DFT results

- I-42d CdSiAs2(101) on I-42d AgInS2(101), coincidence cell 2: hybrid DFT (HSE06) (remark: this method missed its lab check) VBO (CdSiAs2 relative to AgInS2) 0.33 eV, CBO (CdSiAs2 relative to AgInS2) 0.33 eV